Within RPBE//r2SCAN+rVV10, the reaction O-WCl4* + GeH4 → O-WHCl3* + GeH3Cl (ligand swap with a co-reactant; following O-H* + WCl5 → O-WCl4* + HCl; the grafted W is bonded to one O and one OH of the surface) on SiO2(101) surface (α-cristobalite) bearing 4.9 OH/nm² as single silanols (surface supercell of 1.63 nm²) (remark: not checked against measurements) is found to have an activation energy with respect to the adsorbed reactant of 0.79 eV, an energy of the transition state above the separated reactants of 0.78 eV and a reverse barrier from the adsorbed products of 0.52 eV.